Simulation summary

DFT (r2SCAN) predicts that the (100) face of Rh₂AgGa₂ [P4/mbm, #127] (film 14.2 angstroms in thickness) has a surface energy per unit area of 1.8 J/m^2.
DFT-PBEsol gives the (100) face of Cr₂CoC [Pnma, #62] (film 7.7 angstroms in thickness) a surface energy per unit area of 3.7 J/m^2.